Calculated properties

CHCCHCHCHO* on Mo(110) was studied in rev-vdW-DF2, where its smallest bond length between C of the adsorbate and Mo of the surface equals 2.16 Å, its smallest bond length between H of the adsorbate and Mo of the surface equals 2.06 Å, its smallest bond length between O of the adsorbate and Mo of the surface equals 2.13 Å, its longest C–C bond in the adsorbed species equals 1.45 Å, its C–H bond distance in the adsorbate equals 1.16 Å and its C–O bond distance in the adsorbate equals 1.40 Å.